First-principles data

Calculations on ordered W₀.₅Mo₀.₅Se₂ in No. 59 (+0.5% equibiaxial strain in (010)) with GFN1-xTB (tight binding) yield a hole eff. mass (directional harmonic avg.) of 1.063 m_e, an elastic strain energy of 0.547 meV per atom and an avg. in-plane stress (+ = tension) of 0.886 GPa.
With r²SCAN, we obtain for calcite-type ZnCO₃ a hole eff. mass (directional harmonic avg.) of 1.680 m_e.
With LDA, we obtain for Sb2Se3 in Pnma (+2% uniaxial strain along [010]) a hole eff. mass (directional harmonic avg.) of 0.359 m_e.
Calculations on Li₂TeO₃ in No. 9 (under biaxial strain of +1% in the (100) plane, other dimensions fixed) with LDA (remark: doubtful) yield a hole eff. mass (directional harmonic avg.) of 2.294 m_e.
Calculations on BaPbZr2O6 in Pmm2 (-1.6% uniaxial strain along [001]) with GGA-PBE (remark: doubtful) yield a hole eff. mass (directional harmonic avg.) of 1.633 m_e.
With GGA-PBEsol, we obtain for Mg2ZnO3 in P-3m1 (+1.6% uniaxial strain along [0001]) a hole eff. mass (directional harmonic avg.) of 1.056 m_e, an elastic strain energy of 2.210 meV per atom and a uniaxial stress σ (positive in tension) of 4.679 GPa.
With PBE+D3(BJ), we obtain for ordered Sc₂Se₁.₅Te₁.₅ in No. 10 a hole eff. mass (directional harmonic avg.) of 0.269 m_e.
Calculations on ScAl₂BN₄ in No. 8 (lattice parameters set to GaAl₂BN₄ values) with r2SCAN+rVV10 (remark: doubtful) yield a hole eff. mass (directional harmonic avg.) of 0.924 m_e.
Calculations on MoSeS in No. 187 (under biaxial strain of +1.5% in the (0001) plane, other dimensions fixed) with PBE+D3(BJ) yield a hole eff. mass (directional harmonic avg.) of 0.796 m_e, an elastic strain energy of 6.018 meV per atom and an avg. in-plane stress (+ = tension) of 3.596 GPa.
With PBE+D3(BJ), we obtain for Mo2S3Se in C2/m (+1.6% biaxial strain in the (100) plane) a hole eff. mass (directional harmonic avg.) of 0.710 m_e, an elastic strain energy of 6.967 meV per atom and an avg. in-plane stress (+ = tension) of 3.993 GPa.
Calculations on anduoite (RuAs₂) with GGA-PBE yield a hole eff. mass (directional harmonic avg.) of 0.283 m_e.
With GGA-PBE, we obtain for defect chalcopyrite CdAl2S4 in I-4 (remark: doubtful) a hole eff. mass (directional harmonic avg.) of 2.039 m_e.
Calculations on Cs₂AgInCl₆ double perovskite with r²SCAN (remark: doubtful) yield a hole eff. mass (directional harmonic avg.) of 0.717 m_e.
Calculations on Cs₂CuScCl₆ in No. 164 with LDA (remark: doubtful) yield a hole eff. mass (directional harmonic avg.) of 5.715 m_e.
With GGA-PBE, we obtain for CsCdF₂I in No. 47 (-0.5% equibiaxial strain in (001)) a hole eff. mass (directional harmonic avg.) of 0.715 m_e, an elastic strain energy of 0.123 meV per atom and an avg. in-plane stress (+ = tension) of -0.322 GPa.
With SCAN, we obtain for In4Al2P5Sb in Pm a hole eff. mass (directional harmonic avg.) of 0.216 m_e.